Computed values

hydroxylated monoclinic HfO<sub>2</sub>(-111) surface (2.3 terminal OH/nm², 2.3 bridging OH/nm²), Hf atom (in C4H13HfN2; bonded to H and 2 N, and to 2 O of the surface) of the adsorbed product of the step O-Hf(NMe2)3* → O-HfH(NMe2)2* + MeN=CH2 (earlier: Hf(NMe2)4 binds at O-H and loses NMe2 as HNMe2), 0.76 nm⁻² coverage / r2SCAN on r2SCAN+rVV10 geometries (remark: the product may have lower forms) / Bader atomic charge q(Hf) in the electronic ground state 2.36 e / net Bader charge of the core-ionized hafnium atom, core-hole charge included 2.38 e / ΔN<sub>Bader</sub> of the adsorbate (core-hole state minus ground state, overestimates charge transfer) 0.41